First-principles data

[RPBE-D3//r²SCAN+rVV10] HfBr4/Si(100)-(2×1)-Cl (one Cl bonded to each dimer atom), coverage 0.85 per nm², reacted: split into HfClBr3 (with Cl from the surface, unbound) and Br (on Si), 1 Br-Hf bond opened (remark: not checked against measurements; other products may be lower): reactive adsorption energy E_ads vs. gas-phase adsorbate (more negative = stronger binding) = -0.41 eV
[r²SCAN+rVV10] TiCl4 adsorbed on bare Si0.5Ge0.5(100), with buckled dimers (p(2×2)), coverage 0.82 per nm², reacted: split into TiCl3 (on Ge and Si) and Cl (on Si), 1 Ti-Cl bond opened (remark: this method missed its lab check; one random arrangement of the alloy; other products may be lower): reactive adsorption energy E_ads vs. gas-phase adsorbate (more negative = stronger binding) = -2.17 eV